Simulation summary

compound  space group  system  theory  remark  result
NaLiNb2Se4  P-3m1, #164  -  DFT-PBEsol  -  computed min. direct gap 1.373 eV
Ge3Sn8C  P3m1, #156  ε_biax = -1.5% in the (0001) plane  DFT-r2SCAN  -  strain component in the direction normal to (0001) 0.758 %
CsKCuBrCl6  P42/mmc, #131  -  DFT-HSE06  -  formation energy per atom -1.02 eV per atom
La2Ir4GeSi3  P-4m2, #115  ε_biax = -1.2% in the (001) plane  DFT-PBEsol  -  average volume per atom 17.4 Å^3/atom
Ba2LuTaO6  P4/mmm, #123  -  DFT-r2SCAN  -  formation energy per atom -3.40 eV per atom
Cu3TaS3Te  R3m  +2% uniaxial strain along [1-100], other dimensions held  SCAN+rVV10  -  effective mass of electrons 1.11 mₑ
Li2MgSnS4  I-4, #82  -  PET-MAD-S 1.6 (machine-learned potential)  -  bulk modulus 39 GPa
Sr2SnF8  C2/m, #12  -  DFT (LDA)  doubtful: it includes the strain energy of another functional's geometry  formation energy per atom -3.50 eV per atom
Nb3TaMo4  P4/mmm, #123  -  MACE-MPA-0 (machine-learned potential)  -  elastic tensor component C44 41.83 GPa; Hill-averaged Poisson ratio 0.370; speed of sound (longitudinal, polycrystalline) 5.878 km/s; polycrystalline transverse sound velocity 2.669 km/s; Debye temperature ΘD from the average sound velocity 348.9 K
Na3ClBr2  P-3m1, #164  -  DFT-r2SCAN  -  average volume per atom 24.9 Å^3/atom
LaPtAlO6  P312, #149  -  DFT-r2SCAN  -  unit-cell edge length a 5.075 angstrom; c 5.214 angstrom; volumetric mass density 6.525 g cm⁻³; average nearest-neighbor distance 1.962 angstrom; min. La–1NN distance 2.431 angstrom; longest La bond length in the first coordination shell 2.431 angstrom
CoTiF6  Fm-3m, #225  -  DFT-PBEsol  -  mean density of states in a window of roughly ±0.2 eV centred on EF 0.803 states/eV per atom; spin polarization P close to the Fermi level -100 %; GH 39.66 GPa; VRH Young's modulus 105.0 GPa; elastic tensor component C11 218.2 GPa; elastic tensor component C12 39.20 GPa
CdBi2O4  C2/m, #12  -  DFT (LDA)  -  computed min. direct gap 1.888 eV
Hf3FeRh2  P4/mmm, #123  -  AM05  doubtful: it includes the strain energy of another functional's geometry  formation energy per atom -0.67 eV per atom
Pt2Ni3  Immm, #71  -  PBEsol+DMFT  -  long-time d-shell moment in the paramagnet (maximum over sites) 0.325 μ_B; instantaneous d-shell moment (maximum over sites) 1.063 μ_B; mass enhancement m*/m 1.780
C6H6AlIO2  P-1, #2  pressure: 0.5 GPa  HSE06+D3  -  computed min. direct gap 4.132 eV